Calculations on silver diphosphide (space group P2_1/c) (under +1.5% shear between [001] and [010]) with SevenNet-0 (machine-learned potential) yield a lowest optical phonon at the zone centre (negative if imaginary) of 42.60 cm⁻¹.

With GGA-PBE, we obtain for cubic PTO (remark: without LO-TO splitting) a highest zone-center phonon of 462 cm-1. Measurements on PbTiO3 (tetragonal, P4mm) find a highest zone-centre phonon of 794 cm⁻¹ (single crystal, A1(LO3) mode, Raman).

With Buckingham (force field), we obtain for rutile TiO2 (space group P42/mnm) (+2.25% biaxial strain in the (001) plane) a lowest optical phonon at the zone centre (negative if imaginary) of 174.8 cm⁻¹.

Calculations on Ti5AlI2 (space group I4/mmm) (uniaxial strain ε = -1% along [001]) with PBE+D3(BJ) yield a mean transverse strain of 0.151 %.

Calculations on Hf3MoTi2N6 (space group C2/m) with optB88-vdW yield a volume of 10.7 Å³/atom.

Calculations on BiAlO3 (space group P6_3/mmc) (using the LuAlO3 cell parameters) with HSE06@PBE yield a computed band gap of 2.32 eV.

Calculations on a sheet of AgI with r²SCAN+D3(BJ) yield an electron affinity of 3.29 eV.

With WC+SOC, we obtain for SnSi2CGe2 (space group P3m1) (remark: doubtful) a density of states within about 0.4 eV of the Fermi level of 0.133 states/eV per atom.

With r²SCAN+D3(BJ), we obtain for CsCl-type cesium auride (uniaxial strain ε = -2.4% along [001]) a hole mass (harmonic mean over directions) of 0.183 m_e, an energy relative to the unstrained cell of 1.073 meV/atom and a uniaxial stress, positive in tension of -0.378 GPa.

With PBE+U, we obtain for Sr4Co2In2O9 (space group Fmmm) a formation energy of -2.29 eV/atom.

With DFT-LDA, we obtain for MgAgCu (space group Imma) a formation energy of -0.11 eV/atom.

Calculations on Ti3Ir3GeSi2 (space group P-6) with GGA-PBEsol yield a density of states within about 0.2 eV of the Fermi level of 0.712 states/eV per atom.